Computed values

Within HSE, Ba2Si3O8 [#4] (-1.5% biaxial strain in the (001) plane) (remark: doubtful) is found to have a hole effective mass mh* harmonically averaged over directions of 5.169 m_0.
WLi6O6 [#148] was studied in r²SCAN, where its calculated band-gap energy equals 3.88 eV.
Within r²SCAN, NaKRbAs [#186] is found to have a volume per atom of 34.2 Å3/atom.
Within PET-OMat-S (machine-learned potential), ordered Sr2.5Ca0.5Hg2 [#123] is found to have a lowest optical phonon frequency at Γ (imaginary shown as negative) of 21.10 1/cm.
Al3WTi2 [#65] was studied in HSE, where its calculated band-gap energy equals 0.00 eV.
Within HSE, ZnRu4Hf3 [#166] (+3% biaxial strain in the (0001) plane) is found to have a volume per atom of 16.6 Å3/atom.
Within GGA-PBEsol, ordered Sc2Al0.5In0.5Si2 [#83] (+6.75% shear strain between [110] and [001]) is found to have an electronic DOS in a window of about ±0.2 eV centered on the Fermi energy of 0.372 states/eV per atom, an E_strain of 23.65 meV per atom and a stress in shear of 6.368 GPa.
PdFeNb6 [#200] was studied in GGA-PBEsol, where its enthalpy of formation equals -0.10 eV/atom.
BaPbSn2O6 [Pmm2] (-4.5% biaxial strain in the (010) plane) was studied in LDA, where its calculated band-gap energy equals 1.63 eV.
Al3Ga4As7 [#146] (at 6 GPa) was studied in LAK (remark: doubtful: the result may owe much to the strain of another method's geometry), where its hole effective mass mh* harmonically averaged over directions equals 0.235 m_0.
Within GGA-PBEsol, ZrYSbO6 [#162] is found to have an enthalpy of formation of -2.73 eV/atom.
Within PET-MAD-S 1.6+D3(BJ) (machine-learned potential), C4H6Cl10Si4 [#2] is found to have an enthalpy of formation of -0.88 eV/atom.
Within GGA-PBEsol, Bi2TaNbO8 [P2/c] is found to have an enthalpy of formation of -2.13 eV/atom.
Within GGA-PBEsol, W2Mg3N6 [#139] is found to have an electronic DOS in a window of about ±0.4 eV centered on the Fermi energy of 0.078 states/eV per atom.
Within GGA-PBEsol, Al4Ni3Ru2W [#99] is found to have a R at 589 nm of 48.22 %, a RI at 589 nm of 3.080, an extinction coefficient at 589 nm of 2.674, a RI at 193 nm of 1.680 and an extinction coefficient at 193 nm of 2.155.
TiCr2MnSe6 [#146] was studied in PBEsol+DMFT, where its largest lasting magnetic moment of any d shell in the paramagnetic regime equals 4.608 μB and its largest instantaneous d-shell magnetic moment equals 4.655 μB.
Ni5Fe4 [#139] was studied in MS0 (remark: doubtful: it includes the strain energy of another functional's geometry), where its enthalpy of formation equals -0.06 eV/atom.
Within r2SCAN-L, AlCaF6 [#225] is found to have an electronic DOS in a window of about ±0.2 eV centered on the Fermi energy of 1.421 states/eV per atom.
Within HSE, TaTi2Se2Te4 [#156] is found to have an electronic DOS in a window of about ±0.2 eV centered on the Fermi energy of 0.381 states/eV per atom.
CoY3Te [#11] (+1.5% shear strain between [010] and [100]) was studied in HSE12s (remark: doubtful: the cells may differ in a second way, such as a distortion that only some of them made, so their differences needn't come from the stated change), where its electronic DOS in a window of about ±0.2 eV centered on the Fermi energy equals 0.439 states/eV per atom, its E_strain equals -7.086 meV per atom and its stress in shear equals -0.023 GPa.
Ni3Cu3Co2 [#6] was studied in HSE (remark: doubtful: the cell isn't fully relaxed), where its enthalpy of formation equals -0.03 eV/atom.
Within HSEsol, Sr2Ir4InGe3 [P-4m2] is found to have an electronic DOS in a window of about ±0.2 eV centered on the Fermi energy of 0.352 states/eV per atom.
Within rev-vdW-DF2, gray As (+1.2% biaxial strain in the (0001) plane) is found to have a lowest optical phonon frequency at Γ (imaginary shown as negative) of 158.6 1/cm.
V10SrO15 [#64] (+3% uniaxial strain along [010]) was studied in r²SCAN (remark: doubtful; without LO-TO splitting), where its highest optical phonon frequency at Γ equals 616 1/cm.
MgSn3O4 [I4mm] was studied in HSE, where its calculated lowest direct band-gap energy E_dir equals 2.298 eV.
Within MACE-MPA-0 (machine-learned potential), NiGaSi2O6 [R3] (R3 order with 100% unlike pairs) is found to have a volume per atom of 9.0 Å3/atom.
Al4B2P5Sb [#156] was studied in HSE (remark: doubtful), where its electronic DOS in a window of about ±0.4 eV centered on the Fermi energy equals 0.077 states/eV per atom.
Within GGA-PBEsol, Ga3Sr3Si2SbO14 [#150] (on the lattice of Ba3Ga3Si2SbO14) is found to have a median optical excitation energy of 9.598 eV.
Within r²SCAN, Al2Ga3InN6 [#21] (-3% biaxial strain in the (001) plane) is found to have a low-frequency dielectric constant of 9.4.
Within GGA-PBEsol, SnCdAg2SSe3 [#38] is found to have an electronic DOS in a window of about ±0.4 eV centered on the Fermi energy of 0.308 states/eV per atom.
Within r²SCAN, Ni4BGe [#123] is found to have an enthalpy of formation of -0.16 eV/atom.
Hf2VS5Te [P3m1] was studied in r²SCAN (remark: doubtful: it includes the strain energy of another functional's geometry), where its enthalpy of formation equals -1.35 eV/atom.